DFT results

Calculations on GaN(10-10), with one NH2 on each top Ga and one H on each top N, after adsorbing 6.1 HF per nm² (0.99 nm² cell) with r2SCAN+rVV10 yield a Q_Bader (mean, before modification) of surface N that ends up bonded to 1 added H of -1.31 e and a Q_Bader (mean, after modification) of surface N bonded to 1 added H of -1.24 e.